Calculated properties

## tetragonal SiGe [I-4m2]
Tersoff (force field) results
lowest ω_opt(Γ) (< 0 if imaginary): 144.7 cm-1

## Ga2BAs3 [P3m1], at 1.5 GPa
HSE06 results
calculated Eg: 0.89 eV